Computed values

The (100) surface of HfTe2 (Fd-3m) was studied in r2SCAN meta-GGA, where its r2SCAN-calculated energy of nondissociative adsorption of CH<sub>4</sub> equals -0.08 eV. PbZrO4 (P2/c) was studied in HSE06 with spin-orbit coupling, where its computed bandgap equals 3.31 eV. CoGa<sub>11</sub>Se<sub>30</sub> (P1) was studied in r2SCAN+rVV10, where its B<sub>0</sub> equals 22 GPa. LiCaP (Pnma) was studied in HSE06 hybrid DFT, where its computed bandgap equals 2.03 eV. Within r2SCAN meta-GGA, the (001) surface of CaHfRh<sub>4</sub>Si<sub>4</sub> (P4/mmm) is found to have a r²SCAN adsorption energy of H of -0.496 eV. The (0001) surface of HfNiGa (P-62m) was studied in RPA, on RPBE's structures, where its CO adsorption energy E<sub>ads</sub> calculated within the random-phase approximation (RPA) equals -2.83 eV. The (111) surface of eta-Nb<sub>3</sub>Ni<sub>2</sub>Si was studied in r2SCAN meta-GGA (remark: on the NbNi side of (111), with the saddle 0.87 eV below the gas), where its E<sub>a</sub>(H<sub>2</sub>O(g) dissociative adsorption, r2SCAN) equals 0.00 eV. Within r2SCAN+rVV10, copper indium telluride (CuInTe<sub>2</sub>) (I-42d) is found to have a mass per unit volume of 6.04 g/cm^3, a decomposition energy ΔE<sub>d</sub> (compound minus competing phases) of -27 meV per atom and a cohesive energy of the solid of 3.28 eV atom⁻¹. Experiment gives it a density of 6 g/cm³ (chalcopyrite) and a cohesive energy of 2.78 eV per atom (mass spectrometry).